{"formula": "Mg14CoVO16", "sg": "Pmmm", "xc": "r²SCAN+U", "Mg–O nearest-neighbor distance [Å]": 2.07, "Co–O nearest-neighbor distance [Å]": 2.09, "V–O nearest-neighbor distance [Å]": 2.11}
{"formula": "K4LaPu3O12", "sg": "I4/mmm", "xc": "DFT-r2SCAN", "formation energy [eV atom⁻¹]": -2.73}
{"formula": "CsNaRuCl6", "sg": "C2", "xc": "r²SCAN+rVV10", "electron occupation of the 5p subshell per cesium atom": 6.0, "occupied Cs 5p band center relative to the valence band maximum [eV]": -7.28, "electron occupation of the 4d subshell per ruthenium atom": 6.2, "occupied Ru 4d band center relative to the valence band maximum [eV]": -3.44, "electron occupation of the 3p subshell per chlorine atom": 5.5, "occupied Cl 3p band center relative to the valence band maximum [eV]": -2.59}
{"formula": "Sc3Pd4Sn", "sg": "P4/mmm", "xc": "DFT-r2SCAN", "width of the photon-energy range with hyperbolic dispersion [eV]": 0.00, "mean ε2 over 800–2500 nm (interband only, no Drude term)": 34}
{"formula": "Cs2NpI2Br4", "sg": "I4/mmm", "xc": "r²SCAN+U", "absolute value of the nuclear quadrupole coupling constant of iodine [MHz]": 235, "maximum iodine nuclear quadrupole resonance (NQR) frequency [MHz]": 70.4, "EFG Vzz (Br) [×10²¹ V/m²]": 7.69, "electric field gradient asymmetry η at the bromine nucleus": 0.09, "absolute value of the nuclear quadrupole coupling constant of bromine [MHz]": 57.4, "maximum bromine nuclear quadrupole resonance (NQR) frequency [MHz]": 28.8}
{"formula": "BaCoN3", "sg": "C2/m", "xc": "DFT-r2SCAN", "electron occupation of the 5p subshell per barium atom": 6.0, "occupied Ba 5p band center relative to the valence band maximum [eV]": -13.24, "electron occupation of the 3d subshell per cobalt atom": 7.4, "occupied Co 3d band center relative to the valence band maximum [eV]": -2.75, "electron occupation of the 2p subshell per nitrogen atom": 3.6, "occupied N 2p band center relative to the valence band maximum [eV]": -5.44}
{"formula": "Mg4Sb2O9", "sg": "P-1", "xc": "DFT-r2SCAN", "elastic tensor component C45 [GPa]": 1.0, "elastic tensor component C46 [GPa]": 1.1, "elastic tensor component C56 [GPa]": 0.0}
{"formula": "CaZrFe4Si4", "sg": "P4/mmm", "xc": "DFT-r2SCAN", "average volume of calcium atoms by Bader partitioning [Å3]": 12.1, "average volume of zirconium atoms by Bader partitioning [Å3]": 14.3, "average volume of iron atoms by Bader partitioning [Å3]": 13.0, "average volume of silicon atoms by Bader partitioning [Å3]": 17.9}